Simulation summary

Within DD-PBE0 on HSE06 geometries, C on P's site next to a vacancy of P in zinc-blende InP (space group F-43m) (charge +1, spin 1/2, about Cs symmetry, nucleus: P with 4 In at 2.53 to 2.58 Å, 2.53 Å from the atom with the most spin) (remark: this charge is never the stable one; the isotropic part lacks core polarization) is found to have an isotropic ³¹P hyperfine coupling constant of 23.8 MHz and a dipolar ³¹P hyperfine coupling T (A∥ = A_iso + 2T) of 13.6 MHz.
interstitial H near the interface of amorphous Al2O3 on bixbyite In2O3(001) (1.2 Å into the amorphous Al2O3 from interface 1, bonded to 1 O at charge +1, bonded to 2 In at charge -1, Fermi level at the VBM of bixbyite In2O3, against H2 molecules) was studied in r2SCAN (remark: one site in one model; not checked against measurements), where its defect formation energy in charge state +1 equals -2.61 eV and its defect formation energy in charge state 0 equals 2.25 eV.